Calculated properties

## Se on S's site in free-standing monolayer 2H-MoS2
HSE06 results
remark: not checked against measurements
neutral formation energy referenced to solid Se and α-S: 0.31 eV

## substitutional Mn on the Mo site in freestanding 2H-MoSe$_{2}$ monolayer
r2SCAN+rVV10 results
remark: not checked against measurements
formation energy when neutral (from α-Mn and bcc Mo): 1.67 eV

## P on Se's site beside a vacancy of Se in the same plane in free-standing monolayer 2H-WSe2
HSE06 results
remark: a lower bound, as the guest's own compounds aren't counted; not checked against measurements
neutral formation energy, W-rich, with P from black P: 2.44 eV
neutral formation energy, Se-rich, with P from black P: 4.38 eV

## NH on S's site in free-standing monolayer 2H-WS2
r2SCAN+rVV10 results
remark: a lower bound, as the guest's own compounds aren't counted; not checked against measurements
E$_{form}$ (neutral), W-rich, N from N$_{2}$(g) and H from H$_{2}$(g): -1.35 eV
E$_{form}$ (neutral), S-rich, N from N$_{2}$(g) and H from H$_{2}$(g): -0.08 eV